According to DFT-PBEsol, HfZrRu2Sn2 (P-4m2) (remark: without LO-TO splitting) has a maximum zone-center phonon frequency (no LO-TO splitting) of 183 cm^-1.
According to hybrid DFT (HSE06), CdTlN3O6 (R3) has a calculated direct band gap of 3.890 eV.
According to DFT (r2SCAN), SrInAgSe3 (Cmcm) (in the unit cell of SrYAgSe3) (remark: without LO-TO splitting) has a maximum zone-center phonon frequency (no LO-TO splitting) of 180 cm^-1.
At the DFT (r2SCAN) level, Au2ZnGeS4 (I-42m) (in the unit cell of Ag2ZnGeS4) (remark: without LO-TO splitting) shows a maximum zone-center phonon frequency (no LO-TO splitting) of 352 cm^-1.